Calculated properties

We ran r2SCAN ΔSCF on r2SCAN+rVV10 geometries on an F atom (bonded to C; F-C 1.38 Å; one of 2 alike) of intact adsorbed hexafluorobutadiene on bare (0001) surface of α-Al2O3 (0.73 nm⁻² coverage) (remark: not checked against measurements) and found that its shift in fluorine 1s binding energy from that of fluorine bonded to carbon at a distance of 1.31 Å in C4F6 vapour is -3.68 eV, its initial-state part of the F 1s shift (relative to F bonded to C in gaseous C4F6, 1.31 Å from its heavy neighbour) is -2.68 eV and its final-state (screening) part of the F 1s shift (relative to F bonded to C in gaseous C4F6, 1.31 Å from its heavy neighbour) is -1.00 eV.

When an F atom (bonded to C; one of 2 alike) of intact adsorbed CF2 on clean (110)-oriented NiAl surface (1.08 nm⁻² coverage) is calculated with PBEsol ΔSCF on r2SCAN+rVV10 geometries (remark: not checked against measurements; at best metastable, as a reacted form is lower), the F 1s core-electron binding energy shift (ΔCEBE) relative to F bound to C in an isolated CF2 molecule once the adsorbate-free substrate's work function is added is -3.88 eV.

We ran PBEsol ΔSCF on r2SCAN+rVV10 geometries on an F atom (in CF; bonded to C) of reacted CF2 (split into CF (on Ru) and F (on Al)) on clean (110)-oriented RuAl surface (1.00 nm⁻² coverage) (remark: not checked against measurements; other products may be lower) and found that its F 1s core-electron binding energy shift (ΔCEBE) relative to F bound to C in an isolated CF2 molecule once the adsorbate-free substrate's work function is added is -4.78 eV.

We ran HSE06 ΔSCF on r2SCAN geometries on a Si_Ge-F_i pair in alpha-Ge (at the measured lattice, charge -1, atom: F with 1 Si at 1.79 Å, part of the defect) (remark: such values missed their lab check, which had only other elements; one k-point can split like atoms by about 0.3 eV) and found that its F 1s BE shift referenced to the F_i defect with charge -1 is 1.82 eV.

When an F atom (in F2N; bonded to N; one of 2 alike) of reacted NF3 (split into F2N (on Si) and F (on Si)) on hydrogen-passivated Si(111) surface with one H per outermost Si atom (0.87 nm⁻² coverage) is calculated with r2SCAN ΔSCF on r2SCAN+rVV10 geometries (remark: not checked against measurements; other products may be lower; less sure, as electrons probably drifted into a level that the hole pulls down), the F 1s CLS vs. N-bonded F in gas-phase NF3 is -4.30 eV and the final-state relaxation contribution to the F 1s chemical shift from fluorine bonded to nitrogen in the free NF3 molecule is -2.61 eV.

We ran PBEsol ΔSCF on r2SCAN+rVV10 geometries on an F atom (in F4H2NW; bonded to W) of the adsorbed product of the step N-WF5* + NH3 → N-WF4(NH2)* + HF (earlier: WF6 binds at N-H and loses F as HF) on (0001)-oriented β-Si3N4 with surface concentrations of 6.0 × 10¹⁴ NH2/cm² and 6.0 × 10¹⁴ NH/cm² (0.67 nm⁻² coverage) (remark: not checked against measurements; the product may have lower forms) and found that its F 1s CLS vs. W-bonded F in gas-phase WF6 is -5.92 eV.

When F on O's site next to a vacancy of O in α-quartz SiO2 (space group P3221) (charge +1, atom: F with 2 Si at 1.73 to 1.83 Å, part of the defect) is calculated with PBEsol ΔSCF on r2SCAN geometries (remark: such values missed their lab check, which had only other elements), the F 1s core-level binding energy shift relative to substitutional F on the O site in charge state +1 is -0.66 eV.

When an As_N-F_N pair in wurtzite GaN (charge 0, atom: F with 3 Ga at 1.92 to 2.46 Å, part of the defect) is calculated with PBEsol ΔSCF on r2SCAN geometries (remark: such values missed their lab check, which had only other elements), the F 1s core-level binding energy shift relative to substitutional F on the N site in charge state +2 is -1.67 eV.

When an F atom (bonded to Ir of the surface; one of 2 alike) of the adsorbed product of the step WF5* → WF4* + F* (earlier: WF6 dissociates at its bond to F) on bare Ir(111) (coverage 0.98 per nm²) is calculated with r2SCAN ΔSCF on r2SCAN+rVV10 geometries (remark: not checked against measurements; the product may have lower forms), the F 1s core-electron binding energy shift (ΔCEBE) relative to F bound to W in an isolated WF6 molecule once the adsorbate-free substrate's work function is added is -6.15 eV, the initial-state contribution to the F 1s core-level shift relative to F bonded to W in gas-phase WF6, with the work function of the adsorbate-free surface added is -2.64 eV and the final-state contribution to the F 1s core-level shift relative to F bonded to W in gas-phase WF6, with the work function of the adsorbate-free surface added is -3.51 eV.

When a F_O-V_Hf pair in monoclinic HfO2 (charge -3, on the O site with 3 Hf at 2.04 to 2.14 Å, atom: F with 2 Hf at 2.06 to 2.16 Å and 2 O at 2.49 to 2.67 Å, part of the defect) is calculated with HSE06 ΔSCF on r2SCAN geometries (remark: such values missed their lab check, which had only other elements), the F 1s core-level binding energy shift relative to substitutional F on the O site in charge state +1 is -2.01 eV.

We ran HSE06 ΔSCF on r2SCAN geometries on Cl on C's site next to interstitial F in 4H-SiC (space group P63mc) (4H polytype, charge +2, on the C site with 4 Si at 1.89 Å, atom: F with 3 Si at 1.82 to 2.16 Å, 1 Cl at 2.25 Å and 4 C at 2.31 to 2.35 Å, part of the defect) (remark: such values missed their lab check, which had only other elements) and found that its F 1s core-level binding energy shift relative to substitutional F on the C site in charge state +1 is -0.86 eV.

We ran PBEsol ΔSCF on r2SCAN+rVV10 geometries on an F atom (bonded to C; one of 3 alike) of intact adsorbed CF3 on clean CoSi2(111) surface with Si–Co–Si trilayer termination (0.91 nm⁻² coverage) (remark: not checked against measurements; at best metastable, as a reacted form is lower) and found that its F 1s core-electron binding energy shift (ΔCEBE) relative to F bound to H in an isolated HF molecule once the adsorbate-free substrate's work function is added is -2.75 eV.

We ran RPBE ΔSCF on r2SCAN+rVV10 geometries on an F atom (bonded to Mo; 3.9 Å above the adsorbate-free surface's top heavy atom) of intact adsorbed MoF6 on bare TiN(100) (coverage 0.86 per nm²) (remark: not checked against measurements) and found that its F 1s core-electron binding energy shift (ΔCEBE) relative to F bound to Mo in an isolated MoF6 molecule once the adsorbate-free substrate's work function is added is -7.39 eV.

When an F atom (bonded to Si of the surface) of reacted XeF2 (split into Xe (with no bond to the surface), F (on Si) and F (on Ge)) on hydrogen-passivated Si0.5Ge0.5(100)-2×1 surface (one H on each dimer atom) (0.82 nm⁻² coverage) is calculated with PBEsol ΔSCF on r2SCAN+rVV10 geometries (remark: not checked against measurements; one random arrangement of the alloy; other products may be lower), the F 1s CLS vs. Xe-bonded F in gas-phase XeF2 is -1.06 eV.

When an F atom (in F5W; bonded to W; one of 3 alike) of the adsorbed product of the step WF6 → WF5* + F* on Mo(110)-(2×1) with 0.5 ML of O in threefold hollow sites (0.89 nm⁻² coverage) is calculated with r2SCAN ΔSCF on r2SCAN+rVV10 geometries (remark: not checked against measurements; the product may have lower forms), the F 1s core-electron binding energy shift (ΔCEBE) relative to F bound to W in an isolated WF6 molecule once the adsorbate-free substrate's work function is added is -4.23 eV, the initial-state contribution to the F 1s core-level shift relative to F bonded to W in gas-phase WF6, with the work function of the adsorbate-free surface added is -1.62 eV and the final-state contribution to the F 1s core-level shift relative to F bonded to W in gas-phase WF6, with the work function of the adsorbate-free surface added is -2.61 eV.

When an F atom (bonded to 2 Zr of the surface) of reacted hexafluorobutadiene (split into C4F4 (on O and Zr) and 2 × F (on Zr)) on bare monoclinic-phase ZrO2 (-111) substrate (0.75 nm⁻² coverage) is calculated with PBEsol ΔSCF on r2SCAN+rVV10 geometries (remark: not checked against measurements; other products may be lower), the shift in fluorine 1s binding energy from that of fluorine bonded to carbon at a distance of 1.35 Å in C4F6 vapour is -4.64 eV.

We ran r2SCAN ΔSCF on an Al_Ga-F_O pair in InGaZnO4 (space group P2/m) (Ga and Zn ordered in rows, charge +1, on the O site with 1 Ga at 1.94 Å and 3 In at 2.21 to 2.23 Å, atom: F with 1 Al at 2.04 Å and 3 In at 2.39 to 2.43 Å, part of the defect) (remark: such values missed their lab check, which had only other elements) and found that its F 1s core-level binding energy shift relative to substitutional F on the O site in charge state +1 is -0.02 eV, its initial-state contribution to the F 1s core-level shift relative to substitutional F on the O site in charge state +1 is -0.16 eV and its final-state relaxation contribution to the F 1s BE shift (reference: F on the O sublattice at charge +1) is 0.14 eV.

When an F atom (bonded to 2 Mg of the surface) of reacted F2 (split into 2 × F (on Mg)) on clean (100)-oriented MgO surface (0.71 nm⁻² coverage) is calculated with HSE06 ΔSCF on r2SCAN+rVV10 geometries (remark: not checked against measurements; other products may be lower), the F 1s CLS vs. F-bonded F in gas-phase F2 is -8.98 eV.

We ran r2SCAN ΔSCF on r2SCAN+rVV10 geometries on an F atom (bonded to C) of intact adsorbed CF on bare NiSi(010), in the setting Pnma, whose b is the shortest axis (coverage 0.89 per nm²) (remark: not checked against measurements; the thin slab distorts; the surface is metastable, as it has a lower form; a bond of the surface opens) and found that its F 1s core-electron binding energy shift (ΔCEBE) relative to F bound to H in an isolated HF molecule once the adsorbate-free substrate's work function is added is -4.60 eV, its initial-state contribution to the F 1s core-level shift relative to F bonded to H in gas-phase HF, with the work function of the adsorbate-free surface added is 0.40 eV and its final-state contribution to the F 1s core-level shift relative to F bonded to H in gas-phase HF, with the work function of the adsorbate-free surface added is -5.00 eV.

When an F atom (in C4F6; bonded to C; F-C 1.34 Å; one of 2 alike) of reacted octafluorocyclobutane (split into C4F6 (on Ta) and 2 × F (on Ta)) on bare cubic TaN(100), distorted (coverage 0.65 per nm²) is calculated with PBEsol ΔSCF on r2SCAN+rVV10 geometries (remark: not checked against measurements; the thin slab distorts; the surface is metastable, as it has a lower form; the slab is probably too thin, so it may be 0.4 eV off; other products may be lower), the F 1s core-electron binding energy shift (ΔCEBE) relative to F bound to C in an isolated C4F8 molecule once the adsorbate-free substrate's work function is added is -2.57 eV.

When an F atom (in F3S; bonded to S; one of 3 alike) of reacted SF4 (split into F3S (on Ru) and F (on Ru)) on O-precovered Ru(0001) (0.25 ML, hcp sites, 2×2) (0.99 nm⁻² coverage) is calculated with PBEsol ΔSCF on r2SCAN+rVV10 geometries (remark: not checked against measurements; other products may be lower), the ΔEB(F 1s) vs. the mean for inequivalent S-bound F in SF4(g) after adding the work function Φ of the adsorbate-free surface is -2.55 eV.